First-principles data

α-cristobalite SiO2(101) with 4.9 single silanols per nm², band of the O-H stretch of OH bonded to Hf (the higher in wavenumber of 2 such; one mode per cell) at the reacting site after the step Hf-O-H* + SiH3(NiPr2) → Hf-O-SiH3* + HNiPr2 (earlier: HfCl4 binds at O-H and loses Cl as HCl, then H2O replaces the grafted group's Cl with OH, releasing HCl (three times)), 1.6 nm² cell; r2SCAN+rVV10 (remark: not checked against measurements; the product may have lower forms); infrared intensity (per cell, field normal to the surface) 0.7 km/mol
amorphous InGaZnO4 (cooled at 270 K/ps), O atom (neighbours Ga at 1.87 Å (which has 4 O), In at 2.15 Å (4 O), In at 2.15 Å (5 O); 2.56 Å from the defect) at an O vacancy holding two H (charge 0; as two H on metals; the missing O was bonded to 2 In, 1 Ga and 1 Zn; nearest metals Ga at 1.8 Å, In at 2.2 Å, In at 2.3 Å, Zn at 2.3 Å and In at 3.6 Å); r2SCAN ΔSCF (remark: not checked against measurements; a learned potential made the glass); core-level O 1s binding-energy shift (relative to its element's mean in the defect-free film) 0.47 eV